Computed values

When [Co(C3H3O4)(H2O)5]²⁺(aq) (octahedral, singlet, ligand bound by 1 carboxyl O, protonated at carboxyl O; ligand, in any protonation state: malonate) is calculated with B3LYP-D4/C-PCM with no outer waters, the Co–O(carboxyl) bond length is 1.872 Å, the shortest Co–Ow bond distance is 1.904 Å and the longest Co–O(aqua) distance is 1.946 Å.